First-principles data

| crystal | system | theory | remark | result |
|---|---|---|---|---|
| magnesium-doped Hf0.5Zr0.5O2 in the polar Pca2_1 phase, Mg on 3.12% of cation sites with compensating V_O on 1.56% of O sites | (111) film at +1% biaxial strain, one quasi-random Zr16Hf15MgO63 cell, uniform polarization reversal with the polar and spacer layers swapping roles | r2SCAN meta-GGA | not checked against measurements; another path to the same state is lower | switching barrier 57.5 meV per formula unit |
| polar orthorhombic (Pca21) Hf0.5Zr0.5O2 with In on 12.5% of the cation sites and compensating vacancies on 3.12% of the O sites | stress-free, one quasi-random Hf14Zr14In4O62 cell, uniform polarization reversal through the tetragonal structure | r2SCAN meta-GGA | not checked against measurements; the tetragonal structure is distorted | switching barrier 30.6 meV per formula unit; energy of the reversed state relative to the start, with the dopants left in place 9.2 meV per formula unit; spontaneous polarization (half the charge switched along c) 40.9 μC/cm² |
| polar orthorhombic (Pca21) Hf0.5Zr0.5O2 with N on 3.12% of the anion sites and compensating vacancies on 1.56% of the O sites | stress-free, one quasi-random Hf16Zr16O61N2 cell, uniform polarization reversal through the tetragonal structure | r2SCAN+rVV10 | not checked against measurements | switching barrier 49.5 meV per formula unit; energy of the reversed state relative to the start, with the dopants left in place 12.2 meV per formula unit; spontaneous polarization (half the charge switched along c) 49.4 μC/cm² |
| calcium-doped ZrO2 in the polar Pca2_1 phase, Ca on 3.12% of cation sites with compensating V_O on 1.56% of O sites | (001) film at +1% biaxial strain, one quasi-random Zr31CaO63 cell, uniform polarization reversal with oxygen crossing the cation planes, through Pbcm | HSE06 on r2SCAN+rVV10 geometries | not checked against measurements | switching barrier 170.5 meV per formula unit |
| polar orthorhombic ZrO2 (space group Pca2₁) | stress-free, uniform polarization reversal through the tetragonal structure | r2SCAN meta-GGA | not checked against measurements | switching barrier 40.8 meV per formula unit |
| (Mg, Nb)-codoped w-GaN with Mg on 16.7% and Nb on 8.33% of cation sites | stress-free, one quasi-random Ga36Mg8Nb4N48 cell, uniform polarization reversal through the layered hexagonal structure | r2SCAN meta-GGA | not checked against measurements | switching barrier 326.2 meV per formula unit; energy of the reversed state relative to the start, with the dopants left in place 4.8 meV per formula unit; spontaneous polarization (half the charge switched along c) 128.5 μC/cm² |
| (Li, Nb)-codoped w-GaN with Li on 8.33% and Nb on 8.33% of cation sites | stress-free, one quasi-random Ga40Li4Nb4N48 cell, lowest unconstrained path found for polarization reversal in 48 formula units | HSE06 on r2SCAN+rVV10 geometries | not checked against measurements | switching barrier 81.5 meV per formula unit |
| (Mg, Ti)-codoped w-AlN with Mg on 8.33% and Ti on 8.33% of cation sites | (0001) film at -3% biaxial strain, one quasi-random Al40Mg4Ti4N48 cell, uniform polarization reversal through the layered hexagonal structure | DFT (PBEsol) | not checked against measurements | switching barrier 526.4 meV per formula unit; energy of the reversed state relative to the start, with the dopants left in place 5.5 meV per formula unit; spontaneous polarization (half the charge switched along c) 143.9 μC/cm² |